{"compound": "RuBe16Sn8Ge7As32", "space_group": "P-4, no. 81", "method": "r2SCAN", "average volume per atom [Å^3/atom]": 20.9}
{"compound": "GeTe2", "space_group": "Fdd2, no. 43", "method": "HSE06", "computed band-gap energy [eV]": 1.28, "lab value": "GeTe2 (amorphous): optical gap = 0.85 eV (film, as-deposited by vacuum evaporation, Tauc plot)"}
{"compound": "alpha-As4S4", "system": "Co_i", "method": "the study of a defect in HSE06 (with r2SCAN+rVV10's lattice and size correction)", "depth of the defect donor level from the conduction band edge (HSE06 hybrid functional) [eV]": 1.21, "HSE06-calculated depth ΔE of the deepest defect level from the closer of Ec and Ev [eV]": 1.21}
{"compound": "K8Ag8Bi7GaCl40", "space_group": "P-1, no. 2", "system": "(112) surface plane", "method": "r2SCAN", "specific surface energy [J/m^2]": 0.12}
{"compound": "Nd3N2SeBr", "space_group": "Pnma, no. 62", "method": "HSE06", "remark": "4f levels left out", "computed minimum direct energy gap [eV]": 1.91, "computed band gap including spin-orbit coupling [eV]": 1.91}
{"compound": "Ba7Cr(O2)8", "space_group": "Cm, no. 8", "method": "PBE0", "remark": "the magnetic order is undecided", "magnetization M [Bohr magnetons per atom]": 0.17}
{"compound": "Li3SbS4", "space_group": "Pmn2_1, no. 31", "method": "HSE06", "computed minimum direct energy gap [eV]": 3.41, "computed band gap including spin-orbit coupling [eV]": 3.31}
{"compound": "ZnMnTeO6", "space_group": "P-31c, no. 163", "method": "r2SCAN+U", "largest local moment [Bohr magnetons]": 2.59, "saturation magnetisation μ_0M_s [T]": 0.00, "min(E_non-FM) − EFM [meV per magnetic atom]": -2}
{"compound": "CoOs3", "space_group": "P63/mmc", "method": "r2SCAN", "G-modulus [GPa]": 212, "elastic modulus [GPa]": 539}
{"compound": "Ca2VPt7P3", "space_group": "I-4m2", "system": "(114) surface", "method": "r2SCAN", "specific surface energy [J/m^2]": 1.32}
{"compound": "full-Heusler Co2MnSi", "system": "(110) surface plane", "method": "r2SCAN", "r2SCAN-calculated oxygen adsorption energy ΔE_O [eV]": -0.87, "r2SCAN-calculated carbon adsorption energy ΔE_C [eV]": 1.75, "r²SCAN adsorption energy difference ΔE_C* − ΔE_O* [eV]": 2.619}
{"compound": "Gd2O2Te", "space_group": "I4/mmm", "method": "r2SCAN", "mass per unit volume [g/cm³]": 7.95, "energy relative to competing phases [meV per atom]": -146, "cohesive energy per atom [eV atom⁻¹]": 6.39}